formula; theory; interface energy E_int [J/m2]
Cr₃Si/Si(001) stack, with interfacial B; r2SCAN meta-GGA; 1.75
MgIr₂/GaSb(001) stack; r2SCAN meta-GGA; 0.52
Y/AlP(001) stack; r2SCAN meta-GGA; -2.26
ZrZn₂/GaN(000-1) stack; r2SCAN meta-GGA; 0.02
NbPt₂/O-terminated diamond(001) stack; r2SCAN meta-GGA; -2.61
VIr/InP(001) stack; r2SCAN meta-GGA; 0.96
Au2Ga on InAs(001); r2SCAN meta-GGA; 0.46
Pb/AlP(110) stack; r2SCAN meta-GGA; 0.89